DFT-r2SCAN gives the (0001) surface of LiHfCdB3 (space group P-3m1) a γ_surf of 0.48 J/m2.

DFT-r2SCAN predicts that a Hf3Au4Sn4(1 0 2) slab (space group I-42m, No. 121) has a γ_surf of 1.38 J/m2.

DFT-PBEsol gives the (111) surface of Ti3Cu (space group Pm-3n) a γ_surf of 2.26 J/m2.

DFT-r2SCAN gives the (1 1 0) facet of ZnTiN2 (zinc titanium nitride) (space group Pna2_1, No. 33) (remark: may be polar) a γ_surf of 1.82 J/m2.

DFT-r2SCAN predicts that the (331) surface of LuYPt6 (space group Fm-3m) has a γ_surf of 1.97 J/m2.

DFT-r2SCAN predicts that a Cu4SiS5(1 2 1) slab (space group I-4, No. 82) has a γ_surf of 0.62 J/m2.

r²SCAN+U gives a PbBiFeTiO6(01-12) slab (space group R3, No. 146) a γ_surf of 0.78 J/m2.

r²SCAN+D3 gives a RhPt2(0001) slab (space group P-3m1, No. 164) a γ_surf of 1.98 J/m2.